DFT results

[TASK on r2SCAN geometries] SnO2 (P42/mnm) with Cl on 2.08% of the O sites (1.1×10²¹ cm⁻³), periodic array of neutral dopants, at the undoped r2SCAN lattice, site symmetry mm2, no spin-orbit coupling (remark: the same calculation in HSE06 missed its lab check; another form is close in energy, and other methods may prefer it): calculated change in the band gap on doping (between the host-like band edges) = -0.021 eV
[r2SCAN] ruthenium in No. 194, in shear on (10-10) along [0001], other stresses relaxed: lowest phonon frequency (over a small supercell's wavevectors without the translations, negative if imaginary, at 12.2% shear strain) = 2.86 THz